DFT results

the gas-phase addition VOCl3 + SiH4 → V(SiH3)(OH)Cl3
functional: ωB97X-D3(BJ)
Hirshfeld stockholder charge of the first reactant's vanadium atom: 0.45 e
internuclear distance of the reacting H–Si bond in the second reactant: 1.48 angstrom
Mayer bond order of the reacting H-Si bond in the second reactant: 0.96

gas-phase dissociative ionization e⁻ + GeMe3(SMe) → GeMe3⁺ + SMe + 2 e⁻
functional: ωB97M-V//ωB97X-D3(BJ)
remark: not checked against measurements
thermochemical threshold at 0 K: 9.60 eV

one Cl atom replacing one O atom in amorphous In-Ga oxide (In:Ga atomic ratio 1:1), on O site, pre-defect bond distances to Ga/In/In = 1.83/2.09/2.10 Å
functional: HSE
remark: a learned potential made the glass; not checked against measurements; one site in one model; the ion has left its site, so it's more like an interstitial near a neutral vacancy
transition level ε(+/−) measured down from the CBM: -0.41 eV

[Cr(H2O)6]³⁺(aq) + C5H7O2⁻(aq) ⇌ [Cr(C5H7O2)(H2O)4]²⁺(aq) + 2 H2O, ligand, in any protonation state: acetylacetonate
functional: ωB97M-V/SMD//B3LYP-D4 with 12 explicit outer waters
remark: this method missed its lab check; the method's mean absolute error on like measurements is 1.8 log units
log₁₀ K_bind (25 °C): 14.3
ΔrG° at 25 °C: -81.8 kJ mol⁻¹

isolated system of one neutral aluminum atom and one neutral copper atom, lowest-energy electronic solution found, vs. two non-interacting atoms
functional: scalar-relativistic ωB97M-V
remark: not checked against measurements
interatomic potential at 0.2 Å: 7201.4 eV
interatomic potential at 0.25 Å: 4576.6 eV
interatomic potential at 0.3 Å: 2987.8 eV
interatomic potential at 0.35 Å: 2021.7 eV
interatomic potential at 0.4 Å: 1411.1 eV
interatomic potential at 0.45 Å: 1010.8 eV

Ruddlesden-Popper Sr2TiO4 with 2 Sn for Ti in 4 formula units, lowest arrangement found, stress-free, space group P21/c, the ideal Ruddlesden-Popper cell's axes a ≤ b, single domain at 0 K and fixed strain
functional: LDA
remark: the same calculation in r2SCAN+rVV10 missed its lab check
Tr(ε_static)/3: 22.5
total (electronic + ionic) dielectric constant along a: 25.8
static dielectric constant along b: 25.8
static permittivity εc: 15.9

clean (110) surface of tungsten, reaction AcOH → OAc* + H* (by O-H scission; AcOH = acetic acid), at a gas pressure of 10 Pa, in a 1.13 nm² simulation cell
functional: transition-state theory on rev-vdW-DF2//r2SCAN+rVV10
remark: this method missed its lab check on sticking probabilities; with estimated vibrations
log10(k_rev/s⁻¹) at 250 °C: -1.8
decadic logarithm of the reaction probability per incident molecule at 250 °C: 0.0

polar o-HfO2 (110) (bulk Pmn2_1, free-standing slab, 5 cation layers), hkl for a 3.4 × 5.1 × 3.8 Å cell, ε_biax = -1.5%, bare
functional: r2SCAN+rVV10
remark: the same calculation in HSE06 missed its lab check; the k-mesh can miss a band edge
depth of the bulk valence band maximum below the average of the two surface vacuum levels: 7.32 eV

a-InGaZnO (In:Ga:Zn = 4:2:3), Ga atom (with a share of the trapped electrons; neighbours O at 1.87, 1.94, 1.97 and 2.32 Å; nearest metal In at 2.78 Å; 1.45 Å from the defect) at an O vacancy (charge 0; the missing O was bonded to 2 In and 1 Ga; nearest metals Ga at 1.4 Å, In at 1.8 Å, In at 2.3 Å, Zn at 2.7 Å and Zn at 3.4 Å)
functional: r²SCAN
remark: a learned potential made the glass
increase in s-electron count within the atomic sphere relative to the same atom without the defect: 0.07

an isolated pair of neutral Ar and Ba atoms, lowest electronic state found, spin-unrestricted
functional: scalar-relativistic Hartree-Fock
remark: unlike r2SCAN's
net number of unpaired electrons at 1.3 Å: 2
net number of unpaired electrons at 1.5 Å: 0.00

a-GaZnO (Ga:Zn = 1:2), 12 O atoms (those within 4 Å of the defect) at an O vacancy holding one H (charge -1; as H on metal; the missing O was bonded to 2 Ga and 2 Zn; nearest metals Ga at 1.8 Å, Zn at 2.6 Å, Zn at 2.8 Å, Zn at 3.3 Å and Zn at 3.4 Å)
functional: r²SCAN
remark: not checked against measurements; a learned potential made the glass; metals trap two of the electrons, and in HSE06 such forms are almost never as stable as charge +1; includes a lasting rearrangement of the glass; without the cell's charged background, about 0.2 eV higher per unit of positive charge
mean O 1s binding energy shift in the initial-state approximation, relative to the same atoms without the defect: -0.11 eV

amorphous TiO2 with 4.1 OH per nm², TiCl4 adsorbed on a full inhibitor layer of acetic acid (bound by AcOH + OH* → C2H3O2* + H2O; 4.1 per nm²), less one molecule per cell,, 1.46 nm² cell
functional: rev-vdW-DF2//r2SCAN+rVV10
remark: not checked against measurements; one patch of a glass that a learned potential made
adsorption energy of the intact molecule, negative when bound: -0.66 eV

Ir (Fm-3m), under a constant hydrostatic pressure of 4 GPa, in shear on (111) along [11-2], other stresses relaxed, stress and strain counted from the hydrostatic state
functional: r²SCAN
remark: past the first instability in r2SCAN
true shear stress at a shear strain of 12.2%: 20.1 GPa
true shear stress at a shear strain of 14%: 20.8 GPa
true shear stress at a shear strain of 15.1%: 20.8 GPa
true shear stress at a shear strain of 17.5%: 20.3 GPa

bare a-InGaZnO4 surface, Si atom (bonded to 3 H and N, and to O of the surface) of intact adsorbed trisilylamine, θ = 0.86 nm⁻²
functional: PBEsol ΔSCF on r2SCAN+rVV10 geometries
remark: its lab check passed, but had no case like this; one small patch, and a learned potential made the glass; at best metastable, as a reacted form is lower
Si 2p3/2 binding energy (referenced to the vacuum level of the adsorbate-free surface, calibrated to one measured line): 106.61 eV

a-InGaZnO (In:Ga:Zn = 10:1:1), O atom (bonded to 3 In and 1 Zn; 2.77 Å from the defect) at an O vacancy holding one H (charge -1; as H on metal; the missing O was bonded to 4 In; nearest metals In at 1.7 Å, In at 1.9 Å, In at 2.2 Å, In at 3.1 Å and In at 3.7 Å)
functional: LAK on r2SCAN geometries
remark: such values missed their lab check; a learned potential made the glass; it may ionize in a larger cell; metals trap two of the electrons, and in HSE06 such forms are almost never as stable as charge +1
C_Q (e²qQ/h) of ¹⁷O: -2.35 MHz

w-aluminum nitride, substitutional H impurity at the N site (H(N)), relaxed off-site H, interstitial–vacancy-like configuration, defect charge -2
functional: r²SCAN
remark: its structure depends on the supercell's size
3rd shortest H–N distance, counting neighbors of H and of its unrelaxed position: 2.43 angstrom
stretching constant k(H–N) for the 3rd nearest N among atoms neighboring H or its starting site: 2.5 eV/Å²
H–Al distance (5th nearest Al among the neighbors of H and of its original site): 2.49 angstrom
stretching constant k(H–Al) for the 5th nearest Al among atoms neighboring H or its starting site: -1.0 eV/Å²
H–Al distance (6th nearest Al among the neighbors of H and of its original site): 3.05 angstrom
stretching constant k(H–Al) for the 6th nearest Al among atoms neighboring H or its starting site: 0.3 eV/Å²

β-Si3N4(0001) with 6.0 NH2 and 6.0 NH per nm², band of the N-H stretch of NH bonded to two Si (one mode per cell) at the reacting site after the step N-HfCl3* + NH3 → N-HfCl2(NH2)* + HCl (earlier: HfCl4 binds at N-H and loses Cl as HCl), 1.5 nm² cell
functional: GGA-PBEsol
remark: the product may have lower forms
average bond length for the stretching mode: 1.029 angstrom

polar Pca2₁ phase of HfO2 with 3.12 cat.% Ca and compensating vacancies on 1.56% of O sites, (111)-oriented film at 0% biaxial strain, single Hf31CaO63 special quasirandom structure
functional: GGA-PBEsol
remark: not checked against measurements
calculated Eg (counting any defect levels): 3.64 eV

clean (0001) surface of ruthenium, p-toluidine adsorbed, 1.01 nm² supercell
functional: r2SCAN+rVV10
closest C···Ru contact, C of the molecule to Ru of the surface: 2.15 angstrom
closest N···Ru contact, N of the molecule to Ru of the surface: 2.22 angstrom
maximum C–C bond extension Δr/r0 in the molecule on adsorption: 5 %
net Bader charge of the adsorbed molecule: -0.34 e

isolated system of one neutral ruthenium atom and one neutral rhenium atom, lowest-energy electronic solution found, vs. two non-interacting atoms
functional: scalar-relativistic PBE0
remark: not checked against measurements
interatomic potential at 0.8 Å: 652.0 eV
interatomic potential at 0.9 Å: 382.2 eV
interatomic potential at 1 Å: 226.7 eV

α-cristobalite SiO2(101) with a surface F concentration of 4.9 × 10¹⁴ atoms/cm², etch step (*O)SiF3 + COF2(g) → *OCOF + SiF4(g) (COF2 breaking the last Si-O back bond; once the site has reacted with 2 HF), 1.63 nm² surface cell
functional: r2SCAN+rVV10
length of the new oxygen–carbon bond in the reaction product: 1.33 angstrom

gaseous OsS, name: osmium monosulfide
functional: B2GP-PLYP-D3(BJ)//ωB97X-D3(BJ)
remark: the triplet is spin-contaminated, so the true gap may differ much
E(triplet) − E(quintet): 0.53 eV

an O vacancy near the interface of Al2O3 on 4H-SiC(0001), 5.9 Å into the amorphous Al2O3 from interface 1, the Si face, (0001), of 4H-SiC against Al2O3, at a site bonded to 3 Al
functional: TASK
remark: one site in one model; includes a wider rearrangement of the stack; not converged with the cell's size; a lower structure may be missing; the same calculation in HSE06 missed its lab check
trap energy ET − EV for the +2/0 transition, with EV of 4H-SiC: 1.87 eV

amorphous In-Ga-Zn oxide (In:Ga:Zn = 3:2:1), O atom (bonded to 3 In; 2.91 Å from the defect) at an O vacancy (charge +2; the missing O was bonded to 2 In and 1 Ga; nearest metals In at 2.2 Å, Ga at 2.3 Å, In at 2.6 Å, In at 3.0 Å and Ga at 3.4 Å)
functional: r²SCAN
remark: such values missed their lab check; a learned potential made the glass
C_Q (e²qQ/h) of ¹⁷O: 4.50 MHz
quadrupolar asymmetry parameter ηQ: 0.14